Computed values

Task: estimate the DFT (r2SCAN) result for a Ga atom (bonded to 4 O; 3.26 Å from the defect) at an O vacancy holding one H (charge +1; as H on metal; the missing O was bonded to 3 In and 1 Ga; nearest metals In at 1.9 Å, In at 2.1 Å, Ga at 2.4 Å, In at 2.4 Å and Ga at 3.3 Å) in amorphous InGaZnO4 (remark: not checked against measurements; a learned potential made the glass; includes a lasting rearrangement of the glass; without the cell's charged background, about 0.2 eV higher per unit of positive charge; with the core hole its sign may differ).
Answer: initial-state gallium 1s core-electron binding energy minus its mean value in the film without defects -0.22 eV and Ga 1s binding energy shift in the initial-state approximation, relative to the same atom without the defect -0.05 eV